r2SCAN+D3(BJ) gives ScSbSeTe2 (C2/m) a unit-cell parameter a of 7.074 Å, a lattice parameter b of 4.084 Å and a lattice parameter c of 20.31 Å.